First-principles data

We ran GGA-PBEsol on Ga5AlN6 (space group Cm) (+0.8% biaxial strain in the (010) plane) and found that its first-shell Al bond distance (max.) is 1.908 Å and its lattice strain perpendicular to the (010) planes is -0.426 %. We ran GGA-PBE on θ-Al2O3 (+1% biaxial strain in the (001) plane) and found that its first-shell Al bond distance (max.) is 2.035 Å and its lattice strain perpendicular to the (001) planes is -0.464 %. We ran GGA-PBE on AlInN2 (space group Pmc21) (+2.4% biaxial strain in the (001) plane) and found that its first-shell Al bond distance (max.) is 1.981 Å and its lattice strain perpendicular to the (001) planes is -1.421 %. When Al2As3GaInSb (space group P21) (at 6 GPa) is calculated with GGA-PBEsol, the first-shell Al bond distance (max.) is 2.566 Å and the volume change is -7.656 %. When Al2Ga (space group C2/c) (at 12 GPa) is calculated with GGA-PBEsol, the first-shell Al bond distance (max.) is 2.781 Å and the volume change is -11.45 %. We ran GGA-PBEsol on Al4AsP2Sb (space group Pmm2) (-1.5% uniaxial strain along [001]) and found that its first-shell Al bond distance (max.) is 2.615 Å and its mean transverse normal strain is 0.510 %. We ran GGA-PBE on AlGaIn6N8 (space group Pm) (-0.5% biaxial strain in the (001) plane) and found that its first-shell Al bond distance (max.) is 2.042 Å and its lattice strain perpendicular to the (001) planes is 0.323 %. When AlGaNi8Y2 (space group Cmmm) (+1% biaxial strain in the (010) plane) is calculated with GGA-PBEsol, the first-shell Al bond distance (max.) is 2.440 Å and the lattice strain perpendicular to the (010) planes is -0.802 %.